| Formula | Symmetry | Case | Functional | Result |
|---|---|---|---|---|
| hexagonal ZrTa$_{2}$AlC$_{2}$ | P6$_{3}$/mmc | niobium on the zirconium site, on 1 of 8 sublattice sites | MS0 | N(E) within ~0.4 eV of E$_{F}$ 0.284 states/eV per atom |
| trigonal YAgAl | P31m | - | optPBE-vdW | N(E) within ~0.4 eV of E$_{F}$ 0.605 states/eV per atom |
| tetragonal Ba$_{4}$AgZn | P4/mmm | palladium on the silver site, dopant: Pd, 25% | rMS-RPBEl | N(E) within ~0.4 eV of E$_{F}$ 0.995 states/eV per atom |
| BaSrCaFeO6 | F-43m | neutral H interstitial, 30-atom cell | BEEF-vdW | N(E) within ~0.4 eV of E$_{F}$ 0.368 states/eV per atom; spin polarization around the Fermi energy -52.27 %; net spin magnetisation per cell 11 μB; largest local spin magnetic moment μ$_{spin}$ 2.293 μB |
| tetragonal Zr$_{2}$NbCN$_{2}$ | I4/mmm | - | DFT (PBEsol) | N(E) within ~0.4 eV of E$_{F}$ 0.316 states/eV per atom |
| monoclinic PdAu$_{3}$In$_{2}$ | C2/m | - | HSE12s | N(E) within ~0.4 eV of E$_{F}$ 0.246 states/eV per atom |
| tetragonal VAgAl$_{2}$ | P4/mmm | - | r2SCAN+D3(BJ)-ATM | N(E) within ~0.4 eV of E$_{F}$ 0.404 states/eV per atom |
| delafossite PdCoO$_{2}$ | - | antimony on the palladium site, on 1 of 7 sublattice sites | DFT (PBEsol) | N(E) within ~0.4 eV of E$_{F}$ 0.338 states/eV per atom |
| hexagonal CoPd | P-6m2 | nickel on the palladium site (site 1 of 2), dopant: Ni, 25% | hybrid DFT (HSE06) | N(E) within ~0.4 eV of E$_{F}$ 0.408 states/eV per atom; spin polarization around the Fermi energy -36.05 %; net spin magnetisation per cell 9.57 μB; largest local spin magnetic moment μ$_{spin}$ 2.232 μB |
| rhombohedral V$_{3}$PdN | R-3m | oxygen on the nitrogen site, on 1 of 7 sublattice sites | DFT (PBEsol) | N(E) within ~0.4 eV of E$_{F}$ 1.007 states/eV per atom |
| triclinic Ti$_{2}$Nb$_{8}$Ge$_{3}$Si$_{3}$ | P1 | - | optB88-vdW | N(E) within ~0.4 eV of E$_{F}$ 0.670 states/eV per atom |
| hexagonal MoN | P6$_{3}$/mmc | tantalum on the molybdenum site (site 2 of 2), on 1 of 16 sublattice sites | DFT (r2SCAN) | N(E) within ~0.4 eV of E$_{F}$ 0.362 states/eV per atom |